First-principles data

1. GeO$_4$Rh [I4$_1$md, No. 109]: r²SCAN m(Rh) 0.47 Bohr magnetons
2. Na$_6$RhF$_{12}$ (sodium rhodium fluoride) [P$\bar{1}$, No. 2]: r²SCAN m(Rh) 0.89 Bohr magnetons